Relaxed structures from a DFT study of interstitial O near the interface of nitrided SiO2 on Si(110)

They can include metastable forms and reference structures, such as a clean host or a free molecule. Learned potentials proposed many of the starting structures, and made any amorphous part.

A periodic cell (H4N8O69Si155, charge -2), relaxed in r2SCAN:
236
Lattice="10.8886 0 0 0 11.5491 0 -0.726 -0.4287 31.4864" pbc="T T T"
Si 1.34 7.77 0.459
Si 2.587 5.656 0.651
Si 6.634 11.38 0.847
Si 7.833 1.815 0.881
Si 7.939 5.518 0.904
Si 6.672 7.512 0.897
Si 2.794 9.543 0.855
Si 7.992 9.457 0.923
Si 1.21 11.341 0.887
Si 2.314 1.896 0.986
Si 1.089 3.901 1.05
Si 6.53 3.678 1.189
Si 10.786 7.621 2.552
Si 9.325 1.794 2.718
Si 3.841 5.726 2.722
Si 9.352 5.724 2.778
Si 5.3 7.562 2.823
Si 9.355 9.501 2.836
Si 5.266 11.436 2.802
Si 10.728 11.423 2.828
Si 3.785 1.765 2.874
Si 10.618 3.765 2.908
Si 3.965 9.506 2.867
Si 5.088 3.742 2.967
Si 1.129 7.601 4.615
Si 7.981 1.815 4.679
Si 2.486 5.688 4.663
Si 7.97 5.687 4.713
Si 2.516 9.499 4.724
Si 6.617 11.449 4.726
Si 2.494 1.793 4.814
Si 1.155 3.737 4.766
Si 6.602 3.746 4.761
Si 6.613 7.592 4.76
Si 7.977 9.511 4.753
Si 1.147 11.423 4.777
Si 9.31 1.816 6.638
Si 3.862 5.667 6.605
Si 10.671 7.594 6.593
Si 3.886 1.811 6.705
Si 5.245 3.747 6.68
Si 10.679 3.739 6.677
Si 9.316 5.664 6.652
Si 5.23 7.588 6.662
Si 3.868 9.511 6.659
Si 9.304 9.51 6.691
Si 5.247 11.432 6.663
Si 10.665 11.431 6.685
Si 2.506 5.665 8.545
Si 1.137 7.587 8.544
Si 1.143 -0.113 8.603
Si 6.583 -0.118 8.611
Si 2.514 1.809 8.624
Si 7.949 1.81 8.575
Si 1.149 3.735 8.591
Si 6.59 3.741 8.602
Si 7.957 5.665 8.591
Si 6.582 7.582 8.593
Si 2.503 9.512 8.583
Si 7.945 9.507 8.617
Si -0.217 -0.117 10.528
Si 9.307 1.805 10.506
Si -0.215 3.732 10.508
Si 5.219 3.739 10.513
Si 3.85 5.662 10.484
Si 9.31 5.662 10.528
Si -0.213 7.588 10.501
Si 5.214 7.587 10.509
Si 3.849 9.508 10.52
Si 9.305 9.509 10.546
Si 5.22 -0.121 10.551
Si 3.861 1.807 10.559
Si 7.931 1.796 12.424
Si 1.133 3.725 12.434
Si 6.58 3.726 12.425
Si 2.493 5.662 12.414
Si 6.571 7.593 12.432
Si 1.133 -0.117 12.461
Si 6.572 -0.121 12.493
Si 2.506 1.796 12.496
Si 7.932 5.668 12.455
Si 1.128 7.588 12.451
Si 2.502 9.513 12.459
Si 7.944 9.508 12.483
Si -0.302 3.719 14.297
Si 5.201 3.71 14.324
Si 3.888 5.657 14.31
Si -0.243 -0.119 14.374
Si 3.852 1.775 14.45
Si 9.253 1.778 14.364
Si 9.274 5.668 14.4
Si -0.235 7.589 14.394
Si 5.23 7.605 14.36
Si 3.876 9.536 14.382
Si 9.296 9.514 14.425
Si 5.266 -0.125 14.48
Si 1.078 3.728 16.155
Si 6.551 3.7 16.222
Si 2.461 5.62 16.156
Si 1.234 7.603 16.242
Si 1.035 -0.139 16.344
Si 2.384 1.805 16.324
Si 7.913 1.791 16.313
Si 7.883 5.649 16.325
Si 6.635 7.636 16.253
Si 2.507 9.564 16.289
Si 8.045 9.512 16.436
Si 6.579 -0.172 16.494
Si 3.873 5.65 17.986
Si 5.157 7.582 18.032
Si 5.182 3.73 18.105
Si -0.191 3.767 18.093
Si 9.402 5.699 18.111
Si 9.288 1.87 18.213
Si -0.016 7.495 18.194
Si -0.302 -0.078 18.34
Si 3.705 1.789 18.259
Si 3.715 9.393 18.309
Si 5.037 -0.099 18.369
Si 9.448 9.357 18.405
O 0.925 3.954 19.305
O 6.284 4.052 19.32
H 8.413 1.955 19.416
O 3.142 5.851 19.444
O 5.909 7.466 19.483
O 2.659 8.943 19.509
O 0.695 0.221 19.604
O 9.025 5.908 19.725
N 0.6 7.106 19.819
O 8.588 8.96 19.753
O 5.593 0.412 19.883
N 3.127 1.414 19.909
Si 1.769 8.111 20.632
Si 1.639 1.004 20.66
Si 10.235 6.311 20.78
Si 4.582 1.295 20.859
Si 1.023 3.885 20.936
Si 5.947 4.074 20.921
O 4.917 2.859 21.105
Si 3.381 5.706 21.052
Si 5.839 7.165 21.072
O 0.873 2.311 21.28
N 5.122 5.573 21.335
Si 8.483 8.434 21.303
O 2.482 4.413 21.444
O 7.348 7.308 21.548
O 1.008 9.236 21.511
N -0.249 4.845 21.604
O 7.283 3.617 21.716
N 2.765 7.171 21.736
O 9.758 7.526 21.745
O 5.046 8.351 21.845
O 2.022 0.044 21.867
O 8.205 9.761 22.13
O 8.065 0.912 22.152
O 4.632 0.675 22.333
Si 7.748 2.409 22.738
Si 1.581 10.252 22.67
Si 3.756 8.155 22.828
Si 8.018 11.064 23.061
Si 10.007 4.386 23.169
O 2.972 9.52 23.151
O 9.168 2.985 23.281
Si 5.498 0.755 23.709
O 6.454 2.115 23.727
O 8.966 5.512 23.662
O 6.514 11.045 23.71
O 0.556 10.667 23.77
O 0.498 4.251 24.025
O 4.322 7.568 24.225
O 9.117 11.051 24.173
O 6.84 6.829 24.624
O 4.42 0.676 24.915
Si 8.264 6.12 25.004
Si -0.515 10.467 25.125
O 1.034 6.561 25.306
Si 5.372 6.956 25.31
Si 1.022 4.944 25.393
O 0.362 9.034 25.455
O 4.791 5.498 25.645
O 9.311 7.189 25.571
O 2.463 4.326 25.834
O -0.019 0.271 25.956
H 7.968 5.045 25.96
Si -0.068 7.596 25.994
Si 4.14 -0.061 26.336
O 9.203 9.868 26.274
O 4.872 10.067 26.321
O -0.197 4.653 26.423
Si 3.894 4.586 26.606
O 5.518 7.706 26.746
O 2.599 -0.353 26.762
O 4.839 3.292 26.877
Si -0.46 0.81 27.403
O 4.82 0.795 27.513
Si 5.582 9.166 27.457
O -0.347 2.395 27.581
O -0.006 7.353 27.613
O 7.059 9.697 27.708
Si 8.565 10.284 27.674
O 8.911 0.347 27.75
Si -0.188 3.955 27.863
O 3.584 5.292 28.038
Si 5.001 2.261 28.133
Si 1.897 10.803 28.18
O 1.529 9.244 28.391
O 0.621 0.18 28.462
O 1.228 4.296 28.545
O 9.533 4.546 28.819
Si 0.791 7.89 28.906
O 4.763 9.183 28.888
O 9.414 9.535 28.855
O 6.343 2.21 29.015
O 3.752 2.702 29.061
Si 2.372 5.275 29.119
O 1.931 6.806 29.296
O 2.986 11.087 29.365
O 7.479 -0.194 29.878
O 8.709 2.336 29.855
Si 7.409 1.357 29.981
Si 3.994 10.013 30.056
Si 9.095 3.846 30.214
N -0.076 7.997 30.421
Si 9.648 9.303 30.413
H 2.723 0.983 30.472
Si 3.473 3.099 30.599
N 2.721 4.664 30.694
O 7.992 4.78 30.957
O 3.107 9.058 31.041
O 4.911 10.908 31.027
N 2.587 1.758 31.12
O -0.509 3.724 31.177
H 5.043 7.095 31.196
O 8.329 8.795 31.185
O -0.593 10.607 31.16
O 4.893 3.287 31.318

A periodic cell (H4N8O69Si155), relaxed in r2SCAN:
236
Lattice="10.8886 0 0 0 11.5491 0 -0.726 -0.4287 31.4864" pbc="T T T"
Si 1.31 7.779 0.552
Si 2.559 5.673 0.686
Si 7.755 1.735 0.823
Si 7.967 5.492 0.921
Si 6.681 7.478 0.9
Si 2.756 9.551 0.947
Si 6.533 11.309 0.911
Si 7.969 9.439 1.007
Si 1.233 11.379 0.988
Si 2.354 1.913 1.06
Si 6.521 3.671 1.144
Si 1.091 3.886 1.061
Si 10.769 7.606 2.6
Si 9.308 1.778 2.677
Si 3.842 5.71 2.732
Si 9.341 5.71 2.808
Si 5.31 7.538 2.832
Si 3.793 1.772 2.931
Si 10.603 3.752 2.899
Si 3.961 9.469 2.917
Si 9.356 9.492 2.885
Si 5.216 11.422 2.859
Si 10.715 11.424 2.875
Si 5.114 3.729 2.962
Si 1.135 7.58 4.642
Si 7.973 1.807 4.659
Si 2.49 5.664 4.674
Si 7.972 5.676 4.741
Si 6.623 11.435 4.743
Si 1.144 3.721 4.765
Si 6.607 3.74 4.769
Si 6.613 7.575 4.775
Si 2.508 9.483 4.76
Si 7.973 9.495 4.786
Si 1.15 11.416 4.809
Si 2.488 1.789 4.852
Si 9.317 1.805 6.622
Si 3.866 5.651 6.614
Si 10.678 7.578 6.611
Si 3.893 1.803 6.727
Si 5.249 3.734 6.688
Si 10.681 3.728 6.681
Si 9.324 5.652 6.669
Si 5.229 7.574 6.672
Si 3.875 9.5 6.678
Si 9.315 9.497 6.71
Si 5.249 11.422 6.675
Si 10.667 11.42 6.706
Si 2.523 1.799 8.64
Si 7.958 1.8 8.563
Si 1.16 3.722 8.591
Si 6.603 3.73 8.602
Si 2.514 5.651 8.55
Si 7.965 5.654 8.6
Si 1.152 7.576 8.551
Si 6.592 7.57 8.595
Si 2.511 9.502 8.594
Si 7.953 9.494 8.627
Si 1.155 11.427 8.615
Si 6.598 11.421 8.613
Si -0.205 -0.126 10.533
Si 9.324 1.796 10.492
Si -0.201 3.721 10.505
Si 5.235 3.728 10.512
Si 3.869 5.65 10.48
Si 9.328 5.651 10.527
Si -0.2 7.578 10.5
Si 5.228 7.575 10.507
Si 3.869 9.499 10.518
Si 9.322 9.499 10.546
Si 5.236 -0.13 10.55
Si 3.881 1.797 10.563
Si 7.953 1.788 12.411
Si 1.156 3.714 12.424
Si 6.605 3.717 12.416
Si 2.512 5.652 12.404
Si 7.953 5.657 12.449
Si 1.152 7.579 12.438
Si 6.596 7.582 12.421
Si 2.521 9.505 12.447
Si 1.156 -0.126 12.456
Si 6.597 -0.128 12.486
Si 2.525 1.787 12.493
Si 7.963 9.499 12.478
Si 9.285 1.768 14.346
Si -0.273 3.707 14.287
Si 5.223 3.7 14.31
Si 3.914 5.647 14.293
Si 5.251 7.596 14.342
Si -0.214 -0.128 14.367
Si 3.877 1.769 14.441
Si 9.307 5.655 14.383
Si -0.21 7.581 14.376
Si 3.908 9.531 14.355
Si 9.326 9.507 14.409
Si 5.29 -0.129 14.468
Si 1.107 3.72 16.147
Si 2.491 5.609 16.139
Si 6.581 3.685 16.201
Si 1.275 7.598 16.207
Si 6.676 7.625 16.217
Si 1.074 -0.146 16.334
Si 2.415 1.799 16.318
Si 7.946 1.784 16.292
Si 7.907 5.636 16.295
Si 2.547 9.558 16.257
Si 8.069 9.509 16.41
Si 6.61 -0.172 16.478
Si 3.92 5.626 17.952
Si 5.215 7.551 17.996
Si 5.221 3.702 18.087
Si -0.174 3.772 18.076
Si 9.421 5.702 18.074
Si 0.003 7.496 18.136
Si 9.315 1.868 18.195
Si 3.792 9.376 18.247
Si -0.269 -0.074 18.318
Si 3.736 1.773 18.253
Si 5.081 -0.108 18.359
Si 9.477 9.366 18.365
O 0.926 3.981 19.304
O 6.321 3.999 19.315
H 8.444 1.938 19.403
O 3.19 5.813 19.418
O 2.737 8.915 19.445
O 5.966 7.423 19.452
O 0.709 0.229 19.608
O 9.054 5.934 19.693
O 8.605 8.989 19.718
N 0.644 7.094 19.757
O 5.614 0.388 19.896
N 3.149 1.411 19.917
Si 1.837 8.077 20.53
Si 1.64 1.049 20.638
Si 10.272 6.342 20.728
Si 4.604 1.277 20.861
Si 1.025 3.916 20.929
Si 5.989 4.032 20.91
Si 3.43 5.675 21.017
Si 5.918 7.114 21.032
O 4.953 2.831 21.137
O 0.866 2.342 21.274
N 5.174 5.539 21.32
Si 8.527 8.447 21.253
O 2.493 4.42 21.444
O 1.1 9.241 21.4
O 7.422 7.296 21.522
N -0.244 4.891 21.6
O 7.332 3.58 21.713
N 2.814 7.161 21.67
O 9.828 7.577 21.693
O 5.146 8.294 21.837
O 1.971 0.124 21.908
O 8.265 9.776 22.105
O 4.659 0.649 22.344
O 8.249 0.926 22.3
Si 1.729 10.218 22.522
Si 3.812 8.124 22.735
Si 7.809 2.436 22.79
O 3.127 9.557 22.998
Si 8.066 11.031 23.08
Si 9.996 4.527 23.172
O 9.174 3.118 23.37
Si 5.538 0.741 23.705
O 6.49 2.1 23.735
O 8.976 5.68 23.677
O 6.573 11.038 23.718
O 0.76 10.373 23.769
O 0.476 4.49 24.057
O 4.217 7.538 24.189
O 9.131 10.834 24.262
O 6.752 6.892 24.589
O 4.479 0.622 24.933
Si -0.316 10.601 24.92
Si 8.164 6.182 24.995
Si 5.277 6.933 25.253
Si 0.927 5.224 25.416
O 0.826 6.862 25.362
O 4.793 5.444 25.589
O 0.042 0.406 25.738
O 9.071 7.305 25.722
O 2.363 4.631 25.876
H 7.867 5.051 25.881
O -0.202 9.311 25.897
Si -0.33 7.722 26.172
Si 4.21 -0.1 26.355
O 5.098 10.117 26.42
O -0.272 4.871 26.456
Si 3.828 4.677 26.608
O 5.304 7.637 26.721
O 2.671 11.031 26.73
O 4.646 3.289 26.834
O 8.411 11.149 26.948
Si -0.305 0.974 27.198
O 8.947 0.879 27.443
O -0.083 2.524 27.444
Si 5.472 9.013 27.53
O 4.731 0.823 27.559
Si -0.144 4.077 27.839
O -0.168 7.412 27.76
O 7.005 9.22 28
Si 4.86 2.317 28.113
O 3.632 5.367 28.073
Si 1.903 10.772 28.151
O 0.618 0.183 28.264
O 1.461 9.252 28.416
Si 8.016 10.409 28.376
O 1.246 4.441 28.53
O 9.54 4.503 28.82
O 4.559 9.11 28.881
O 6.229 2.309 28.98
Si 0.753 7.911 28.99
O 9.356 9.763 28.998
O 3.641 2.748 29.069
Si 2.411 5.353 29.153
O 1.938 6.876 29.323
O 7.38 -0.061 29.393
O 2.922 11.098 29.384
O 8.646 2.323 29.815
Si 7.28 1.475 29.926
Si 3.903 9.992 30.083
Si 9.13 3.808 30.221
H 2.708 1.024 30.501
N -0.105 8.031 30.496
Si 9.682 9.358 30.532
Si 3.443 3.142 30.624
N 2.702 4.709 30.72
O 8.064 4.75 30.992
O 4.973 10.819 30.96
O -0.46 3.567 31.13
O 3.031 9.087 31.1
N 2.622 1.775 31.182
H 5.07 7.103 31.186
O 8.278 8.964 31.21
O -0.556 10.677 31.226
O 4.9 3.352 31.265

A periodic cell (H4N8O69Si155, charge +1, net moment 1 μB), relaxed in r2SCAN:
236
Lattice="10.8886 0 0 0 11.5491 0 -0.726 -0.4287 31.4864" pbc="T T T"
Si 1.266 7.787 0.493
Si 2.551 5.672 0.647
Si 7.764 1.719 0.773
Si 7.949 5.491 0.904
Si 6.662 7.483 0.894
Si 2.737 9.537 0.926
Si 6.551 11.298 0.911
Si 1.185 11.368 0.942
Si 2.336 1.895 1.019
Si 1.068 3.891 1.036
Si 7.982 9.422 0.989
Si 6.516 3.654 1.119
Si 10.766 7.595 2.574
Si 9.276 1.774 2.651
Si 3.833 5.705 2.704
Si 9.332 5.706 2.789
Si 5.295 7.535 2.82
Si 3.773 1.773 2.905
Si 5.114 3.715 2.949
Si 10.597 3.729 2.888
Si 3.933 9.475 2.909
Si 9.348 9.484 2.881
Si 5.212 11.412 2.85
Si 10.704 11.413 2.859
Si 1.126 7.576 4.617
Si 7.97 1.794 4.655
Si 2.492 5.65 4.653
Si 7.969 5.664 4.722
Si 6.604 11.437 4.742
Si 2.487 1.778 4.84
Si 1.133 3.72 4.752
Si 6.597 3.736 4.758
Si 6.601 7.577 4.762
Si 2.498 9.475 4.756
Si 7.966 9.489 4.777
Si 1.135 11.418 4.796
Si 9.309 1.804 6.617
Si 3.858 5.652 6.6
Si 10.679 7.567 6.595
Si 3.884 1.804 6.721
Si 5.246 3.727 6.684
Si 10.677 3.719 6.675
Si 9.313 5.653 6.659
Si 5.229 7.565 6.665
Si 3.866 9.5 6.674
Si 9.309 9.498 6.702
Si 5.244 11.414 6.68
Si 10.667 11.414 6.702
Si 2.515 5.644 8.545
Si 1.145 7.578 8.544
Si 2.523 1.793 8.64
Si 7.96 1.793 8.566
Si 1.153 3.725 8.586
Si 6.597 3.732 8.598
Si 7.966 5.648 8.597
Si 6.587 7.573 8.593
Si 2.514 9.494 8.597
Si 7.959 9.486 8.626
Si 1.151 11.428 8.614
Si 6.593 11.422 8.616
Si -0.199 -0.131 10.538
Si 9.323 1.799 10.496
Si -0.197 3.717 10.508
Si 5.239 3.722 10.516
Si 3.866 5.654 10.48
Si 9.325 5.654 10.528
Si -0.194 7.572 10.504
Si 5.233 7.57 10.513
Si 3.867 9.501 10.526
Si 5.241 -0.136 10.559
Si 3.879 1.801 10.566
Si 9.322 9.502 10.55
Si 7.961 1.784 12.422
Si 1.158 3.719 12.428
Si 6.606 3.721 12.422
Si 2.52 5.648 12.412
Si 1.155 7.583 12.446
Si 6.599 7.585 12.43
Si 1.158 -0.121 12.463
Si 6.6 -0.124 12.495
Si 2.532 1.784 12.504
Si 7.961 5.653 12.457
Si 2.528 9.502 12.461
Si 7.972 9.494 12.487
Si -0.263 3.706 14.298
Si 5.234 3.698 14.325
Si 3.92 5.652 14.304
Si -0.205 -0.129 14.379
Si 9.288 1.774 14.36
Si 9.31 5.662 14.397
Si -0.197 7.577 14.393
Si 5.263 7.595 14.357
Si 3.915 9.536 14.371
Si 9.332 9.511 14.419
Si 5.301 -0.13 14.482
Si 3.882 1.774 14.453
Si 1.114 3.723 16.157
Si 6.59 3.695 16.217
Si 2.505 5.603 16.155
Si 1.288 7.603 16.225
Si 6.679 7.636 16.237
Si 1.077 -0.143 16.346
Si 2.429 1.792 16.338
Si 7.962 1.786 16.314
Si 7.922 5.64 16.315
Si 2.561 9.558 16.278
Si 8.086 9.507 16.425
Si 6.618 -0.165 16.492
Si 3.921 5.637 17.98
Si 5.225 7.562 18.027
Si 5.242 3.712 18.11
Si -0.152 3.772 18.095
Si 9.442 5.714 18.092
Si 9.326 1.874 18.22
Si 0.041 7.497 18.17
Si -0.255 -0.076 18.337
Si 3.744 1.79 18.277
Si 3.782 9.39 18.287
Si 5.099 -0.106 18.38
Si 9.49 9.362 18.383
O 0.954 3.997 19.303
O 6.338 4.02 19.325
H 8.45 1.935 19.423
O 3.201 5.826 19.439
O 5.974 7.437 19.472
O 2.733 8.937 19.48
O 0.739 0.226 19.604
O 9.078 5.933 19.702
O 8.627 8.959 19.721
N 0.664 7.116 19.789
O 5.639 0.403 19.894
N 3.173 1.401 19.921
Si 1.662 1.044 20.649
Si 1.846 8.103 20.596
Si 10.291 6.337 20.754
Si 4.63 1.278 20.884
Si 1.046 3.921 20.938
Si 6.002 4.042 20.93
Si 3.445 5.691 21.047
O 4.957 2.842 21.12
Si 5.937 7.119 21.06
O 0.885 2.343 21.254
N 5.187 5.547 21.328
Si 8.552 8.442 21.275
O 2.511 4.426 21.45
O 7.449 7.285 21.52
O 1.111 9.257 21.474
N -0.23 4.88 21.596
O 7.338 3.585 21.722
N 2.843 7.178 21.703
O 9.85 7.572 21.712
O 2.003 0.129 21.909
O 5.175 8.3 21.857
O 8.307 9.781 22.095
O 8.235 0.932 22.232
O 4.692 0.649 22.354
Si 1.765 10.247 22.587
Si 7.82 2.423 22.785
Si 3.853 8.145 22.781
O 3.18 9.587 22.999
Si 8.114 11.051 23.06
Si 10.006 4.502 23.175
O 9.197 3.087 23.349
Si 5.58 0.707 23.726
O 6.517 2.081 23.743
O 8.979 5.651 23.656
O 6.622 11.018 23.688
O 0.87 10.462 23.868
O 0.49 4.465 24.04
O 4.256 7.59 24.237
O 9.244 10.945 24.174
O 6.756 6.847 24.546
O 4.528 0.551 24.943
Si 8.16 6.144 24.981
Si -0.284 10.643 24.971
O 0.808 6.837 25.335
Si 5.321 6.95 25.291
Si 0.919 5.204 25.409
O 4.774 5.472 25.587
O 9.061 7.258 25.715
H 7.86 4.999 25.848
O -0.222 9.283 25.844
O 0.016 0.376 25.893
O 2.357 4.619 25.861
Si -0.347 7.708 26.143
Si 4.253 -0.153 26.382
O -0.279 4.832 26.437
O 5.087 10.047 26.499
O 7.89 10.546 26.536
Si 3.817 4.685 26.591
O 2.701 11.022 26.74
O 4.637 3.3 26.81
O 5.45 7.61 26.762
Si -0.361 0.891 27.387
O 4.767 0.827 27.547
O -0.243 2.488 27.48
Si 5.576 8.984 27.618
O -0.155 7.405 27.728
O 9.076 0.456 27.824
Si -0.187 4.037 27.824
Si 4.862 2.324 28.08
O 3.598 5.365 28.061
O 7.013 9.265 28.231
Si 8.118 10.604 28.165
Si 1.962 10.79 28.174
O 0.784 0.297 28.382
O 1.455 9.278 28.428
O 1.217 4.392 28.515
O 9.527 4.551 28.816
O 4.546 8.978 28.919
O 9.352 9.752 28.924
O 6.225 2.379 28.96
O 3.638 2.737 29.046
Si 0.74 7.928 28.957
Si 2.364 5.339 29.116
O 1.891 6.857 29.328
O 7.288 -0.056 29.35
O 3.011 11.058 29.399
Si 7.275 1.468 29.833
O 8.617 2.361 29.834
Si 3.941 9.913 30.081
Si 9.097 3.848 30.196
Si 9.63 9.37 30.437
H 2.687 1.006 30.468
N -0.13 8.046 30.469
Si 3.423 3.13 30.588
N 2.673 4.694 30.694
O 8.04 4.799 30.98
O 4.986 10.736 30.996
O -0.506 3.614 31.14
O 3.028 9.051 31.119
N 2.604 1.759 31.154
H 5.049 7.084 31.182
O 8.28 8.94 31.21
O -0.605 10.669 31.206
O 4.862 3.344 31.275

A periodic cell (H4N8O69Si155, charge +2), relaxed in r2SCAN:
236
Lattice="10.8886 0 0 0 11.5491 0 -0.726 -0.4287 31.4864" pbc="T T T"
Si 1.309 7.78 0.531
Si 2.557 5.666 0.651
Si 7.77 1.736 0.79
Si 7.978 5.491 0.912
Si 6.694 7.483 0.895
Si 6.562 11.304 0.903
Si 7.995 9.434 1.002
Si 2.77 9.537 0.953
Si 1.249 11.376 1.017
Si 2.371 1.906 1.071
Si 6.526 3.671 1.126
Si 1.092 3.878 1.054
Si 10.786 7.599 2.59
Si 9.309 1.779 2.661
Si 3.847 5.706 2.707
Si 9.352 5.71 2.8
Si 5.321 7.529 2.822
Si 5.231 11.418 2.85
Si 3.807 1.777 2.939
Si 10.614 3.741 2.9
Si 3.972 9.47 2.923
Si 9.373 9.489 2.888
Si 10.725 11.421 2.894
Si 5.131 3.726 2.958
Si 1.146 7.581 4.63
Si 7.985 1.8 4.654
Si 2.507 5.656 4.659
Si 7.987 5.668 4.732
Si 6.628 11.438 4.74
Si 1.152 3.725 4.762
Si 6.616 3.743 4.765
Si 6.62 7.576 4.768
Si 2.52 9.478 4.761
Si 7.984 9.489 4.781
Si 1.158 11.421 4.822
Si 2.503 1.784 4.859
Si 9.323 1.809 6.618
Si 3.872 5.655 6.604
Si 10.693 7.571 6.601
Si 3.9 1.808 6.734
Si 5.261 3.73 6.687
Si 10.692 3.722 6.681
Si 9.329 5.657 6.666
Si 5.242 7.567 6.667
Si 3.882 9.503 6.678
Si 9.322 9.5 6.709
Si 5.26 11.416 6.676
Si 10.678 11.415 6.716
Si 2.525 5.645 8.546
Si 1.155 7.581 8.549
Si 1.16 -0.118 8.624
Si 2.534 1.792 8.648
Si 7.969 1.794 8.563
Si 1.164 3.727 8.592
Si 6.608 3.735 8.601
Si 7.976 5.649 8.599
Si 6.597 7.575 8.595
Si 2.524 9.495 8.596
Si 7.966 9.486 8.629
Si 6.603 11.426 8.615
Si -0.196 -0.133 10.542
Si 9.327 1.801 10.496
Si -0.192 3.716 10.509
Si 5.245 3.721 10.516
Si 3.871 5.655 10.48
Si 9.33 5.655 10.529
Si -0.191 7.571 10.502
Si 5.24 7.568 10.512
Si 3.874 9.503 10.523
Si 5.248 -0.137 10.557
Si 3.885 1.802 10.572
Si 9.324 9.503 10.556
Si 7.962 1.782 12.42
Si 1.159 3.719 12.429
Si 6.605 3.721 12.424
Si 2.52 5.646 12.408
Si 1.154 7.583 12.441
Si 6.601 7.584 12.431
Si 1.157 -0.122 12.465
Si 6.6 -0.124 12.496
Si 2.531 1.781 12.503
Si 7.963 5.649 12.455
Si 2.528 9.498 12.451
Si 7.973 9.492 12.492
Si -0.262 3.7 14.3
Si 5.225 3.693 14.321
Si 3.912 5.653 14.303
Si -0.206 -0.135 14.38
Si 9.288 1.771 14.357
Si 9.31 5.658 14.394
Si -0.2 7.573 14.385
Si 5.26 7.59 14.353
Si 3.911 9.533 14.358
Si 9.327 9.511 14.43
Si 5.294 -0.133 14.478
Si 3.873 1.773 14.453
Si 1.103 3.725 16.168
Si 6.582 3.682 16.207
Si 2.496 5.603 16.153
Si 1.269 7.604 16.222
Si 6.68 7.629 16.229
Si 1.074 -0.142 16.346
Si 2.421 1.792 16.337
Si 7.955 1.774 16.305
Si 7.909 5.623 16.3
Si 2.554 9.553 16.257
Si 8.077 9.504 16.437
Si 6.604 -0.167 16.489
Si 3.923 5.627 17.967
Si 5.237 7.548 18.02
Si 5.247 3.702 18.106
Si -0.173 3.763 18.103
Si 9.402 5.697 18.091
Si -0.011 7.484 18.146
Si 9.309 1.863 18.216
Si 3.788 9.375 18.248
Si -0.258 -0.078 18.334
Si 3.729 1.793 18.278
Si 5.088 -0.108 18.38
Si 9.469 9.373 18.407
O 0.921 3.975 19.323
O 6.335 4.022 19.325
H 8.431 1.912 19.419
O 3.192 5.776 19.424
O 2.731 8.87 19.41
O 5.978 7.448 19.474
O 0.725 0.24 19.605
O 9.032 5.929 19.701
N 0.629 7.073 19.749
O 8.621 9.024 19.775
O 5.623 0.407 19.895
N 3.157 1.414 19.924
Si 1.826 8.057 20.516
Si 1.649 1.047 20.656
Si 10.261 6.326 20.738
Si 4.615 1.291 20.877
Si 6.002 4.048 20.93
Si 1.019 3.911 20.956
Si 3.431 5.664 21.031
O 4.953 2.851 21.123
Si 5.914 7.148 21.064
O 0.872 2.333 21.288
N 5.181 5.557 21.327
Si 8.559 8.477 21.318
O 1.094 9.247 21.343
O 2.492 4.411 21.458
N -0.262 4.878 21.603
O 7.411 7.365 21.564
O 7.336 3.578 21.726
N 2.791 7.148 21.654
O 9.84 7.559 21.705
O 5.099 8.317 21.837
O 1.995 0.105 21.902
O 8.402 9.793 22.21
O 4.665 0.658 22.349
O 8.274 0.937 22.326
Si 1.689 10.203 22.503
Si 3.768 8.107 22.738
Si 7.818 2.441 22.816
O 3.055 9.521 23.036
Si 8.103 11.061 23.148
Si 9.971 4.552 23.191
O 9.174 3.132 23.399
Si 5.549 0.73 23.712
O 6.493 2.094 23.747
O 8.924 5.692 23.661
O 0.628 10.367 23.666
O 6.579 11.026 23.699
O 0.455 4.562 24.061
O 4.168 7.456 24.155
O 9.093 10.968 24.413
O 6.722 6.924 24.605
O 4.5 0.583 24.939
Si -0.295 10.677 24.926
Si 8.153 6.239 24.992
Si 5.231 6.879 25.229
Si 0.92 5.294 25.417
O 0.827 6.931 25.37
O 4.82 5.364 25.549
O 9.081 7.388 25.642
O 0.207 0.467 25.697
O 2.354 4.68 25.846
H 7.893 5.135 25.922
O -0.18 9.396 25.916
Si -0.342 7.8 26.155
Si 4.244 -0.142 26.361
O 5.12 10.07 26.443
O -0.261 4.934 26.472
Si 3.816 4.655 26.577
O 5.127 7.57 26.694
O 2.716 10.968 26.73
O 4.582 3.24 26.806
O 7.674 9.89 27.098
Si -0.234 0.954 27.175
O 9.163 0.39 27.401
O -0.261 2.53 27.372
Si 5.404 8.916 27.515
O 4.759 0.792 27.56
O -0.224 7.484 27.745
Si -0.156 4.067 27.811
O 6.981 8.966 28.029
Si 4.832 2.295 28.094
O 3.627 5.337 28.052
Si 1.96 10.777 28.161
Si 8.418 10.805 28.245
O 0.776 0.307 28.266
O 1.27 4.321 28.49
O 1.459 9.276 28.455
O 9.59 4.559 28.842
O 4.555 9.017 28.904
O 6.2 2.344 28.969
Si 0.727 7.923 28.97
O 9.452 9.844 29.02
O 3.623 2.711 29.069
Si 2.384 5.309 29.103
O 7.434 0.003 29.294
O 1.864 6.82 29.263
O 2.991 11.073 29.393
O 8.629 2.369 29.744
Si 7.272 1.513 29.879
Si 3.94 9.947 30.087
Si 9.14 3.829 30.203
H 2.713 1.009 30.512
N -0.102 8.044 30.499
Si 9.694 9.38 30.539
Si 3.437 3.131 30.611
N 2.68 4.694 30.691
O 5.032 10.763 30.949
O 8.08 4.766 30.992
O -0.486 3.517 31.146
O 3.057 9.072 31.126
N 2.642 1.757 31.2
H 5.084 7.099 31.182
O 8.289 8.971 31.204
O 4.886 3.37 31.267
O -0.559 10.683 31.284
